Simulation summary

According to B2GP-PLYP-D3(BJ)//ωB97X-D3(BJ), gas-phase CClBrI fragmenting into CBrI and atomic chlorine (remark: not checked against measurements) has a BDE at 0 K of 3.06 eV.
According to ωB97M-V//ωB97X-D3(BJ), the gas-phase dissociation GaMe2Ph → GaMePh + CH3 (remark: not checked against measurements) has a BDE at 0 K of 3.30 eV.
According to ωB97M-V//ωB97X-D3(BJ), the gas-phase dissociation Ta(NtBu)(NH2)3 → Ta(NH2)3 + NtBu (remark: not checked against measurements) has a BDE at 0 K of 6.05 eV.
At the CCSD(T)//ωB97X-D3(BJ) level, the splitting of PbO(g) into atomic lead and atomic oxygen (remark: not checked against measurements; some of this molecule's thresholds have a large triples correction; an atom's spin-orbit lowering may be too small) shows a BDE at 0 K of 4.20 eV.
According to r2SCAN-D4//ωB97X-D3(BJ), the gas-phase dissociation BCl3(OMe2) → BCl2(OMe2) + Cl (remark: not checked against measurements) has a BDE at 0 K of 4.74 eV.
According to r2SCAN-D4//ωB97X-D3(BJ), gas-phase WHF5 fragmenting into WF5 and atomic hydrogen (remark: not checked against measurements) has a BDE at 0 K of 2.24 eV.
According to PBE0-D3(BJ)//ωB97X-D3(BJ), gas-phase NbCl5(CO) fragmenting into NbCl4(CO) and atomic chlorine (remark: not checked against measurements) has a BDE at 0 K of 2.82 eV.
According to B2GP-PLYP-D3(BJ)//ωB97X-D3(BJ), the gas-phase dissociation MoCl(NCMe)2 → MoCl(NCMe) + MeCN (NCMe: acetonitrile) (remark: not checked against measurements; a ground state's spin is unsure) has a BDE at 0 K of 0.35 eV.
According to r2SCAN-D4//ωB97X-D3(BJ), the reaction RhH(OAc)2(g) → RhH(OAc)(g) + OAc(g) (remark: not checked against measurements) has a BDE at 0 K of 4.08 eV.
According to r2SCAN-D4//ωB97X-D3(BJ), the reaction CH2ClCH2Cl(g) → 2 CH2Cl(g) (parent molecule: 1,2-dichloroethane) (remark: not checked against measurements) has a BDE at 0 K of 3.29 eV.
According to B2GP-PLYP-D3(BJ)//ωB97X-D3(BJ), the reaction Co(PF3)3(g) → Co(PF3)2(g) + PF3(g) (remark: not checked against measurements; the double hybrid and the other functionals disagree; spin-contaminated; an electronic state is unsure) has a BDE at 0 K of 2.83 eV.
At the r2SCAN-D4//ωB97X-D3(BJ) level, the gas-phase dissociation TeCl(NHMe) → TeCl + NHMe (remark: not checked against measurements) shows a BDE at 0 K of 2.02 eV.